Computed values

- gaseous ZrH3⁻, triplet, anion of: zirconium trihydride: ωB97X-D3(BJ) (remark: a ground state's spin is unsure) shortest central atom–ligand distance d(Zr–H) 1.960 Å, longest Zr(center)–H(ligand) distance 1.977 Å, smallest angle subtended at zirconium by two bonded hydrogen atoms 107 degrees, largest angle subtended at Zr by two H atoms 122 degrees
- gaseous ZrH3Cl⁻, doublet, anion of: chlorotrihydridozirconium: ωB97X-D3(BJ) shortest central atom–ligand distance d(Zr–H) 1.922 Å, longest Zr(center)–H(ligand) distance 1.935 Å, distance between Zr and Cl 2.451 Å, smallest Cl–Zr–H valence angle 106 degrees, widest Cl–Zr–H angle 125 degrees, smallest angle subtended at zirconium by two bonded hydrogen atoms 101 degrees